First-principles data

rev-vdW-DF2 gives the Mo(C₆H₆)/MoSi₂(112) adsorption system (tetragonal phase, Si-terminated, 9.7 Si/nm² preadsorbed) (slab area 1.24 × 10⁻¹⁴ cm² per cell) (remark: the surface itself rearranges; the layer rearranges into a lower form than its reference; the layer has a lower arrangement that the search missed) a shortest interfacial Mo–Si bond, adsorbate Mo to surface Si of 2.45 Å, a shortest bond from adsorbate Mo to surface Mo of 3.41 Å, a max. Mo-C bond length (adsorbate) of 2.39 Å and a longest C–C bond in the adsorbed species of 1.44 Å. rev-vdW-DF2 predicts that MoH2Cp2 adsorbed on Si-terminated Mo3Si(110) has a shortest interfacial Mo–Si bond, adsorbate Mo to surface Si of 2.45 Å, a shortest bond from adsorbate Mo to surface Mo of 3.11 Å, a shortest interfacial C–Mo bond, adsorbate C to surface Mo of 2.53 Å, a shortest interfacial H–Mo bond, adsorbate H to surface Mo of 2.00 Å, a max. Mo-C bond length (adsorbate) of 2.42 Å and a longest C–C bond in the adsorbed species of 1.46 Å.